DFT results

formula  case  theory  remark  ground-state Bader charge of Ru [e]  net Bader charge of the core-ionized ruthenium atom, core-hole charge included [e]
1 ML H(fcc)/Ru(0001)  surface Ru atom (bonded to 2 H and 9 Ru, and to C of the adsorbate; 0.1 Å above the adsorbate-free surface's top heavy atom; one of 2 alike) beside reacted CF (turned into CHF (with H from the slab, on Ru)), areal coverage of 0.99 per square nanometer  r²SCAN on r²SCAN+rVV10 geometries  other products may be lower  0.23  -0.11
clean RuAl(110) surface  surface Ru atom (bonded to 6 Al and 4 Ru, and to 2 O of the adsorbate; 0.1 Å above the adsorbate-free surface's top heavy atom) beside reacted O3 (split into 3 × O (on Al and Ru)), areal coverage of 1.00 per square nanometer  r²SCAN on r²SCAN+rVV10 geometries  other products may be lower  -0.73  -0.76